Computed values

| Formula | Symmetry | Method | Remark | top zone-centre optical mode [cm⁻¹] |
|---|---|---|---|---|
| tetragonal SnSr₄Te₅ | I4/mmm | DFT-r2SCAN | without LO-TO splitting | 141 |